{"formula": "NbMoSi", "sg": "Ima2, no. 46", "xc": "PET-MAD-S 1.6 (machine-learned potential)", "lowest ω_opt(Γ) (< 0 if imaginary) [1/cm]": 148.4}
{"formula": "MgLaZnIn2", "sg": "I-4m2, no. 119", "xc": "DFT (r2SCAN)", "c-axis resistivity–mean free path product [10⁻¹⁶ Ω m²]": 34.19}